a fit to the RPA's screening (on r2SCAN's bands) gives Li2Ga2GeS6 (Fdd2) an inverse screening length of 1.21 Å⁻¹.
a fit to the RPA's screening (on r2SCAN's bands) predicts that Ag₃AsS₄ (Pmn2₁, #31) has an inverse screening length of 1.27 Å⁻¹.
a fit to the RPA's screening (on r2SCAN's bands) predicts that orthorhombic LaYO3 (Pnma) has an inverse screening length of 1.41 Å⁻¹.
a fit to the RPA's screening (on r2SCAN's bands) predicts that Al₂GeSe (I4̄2d, #122) has an inverse screening length of 1.15 Å⁻¹.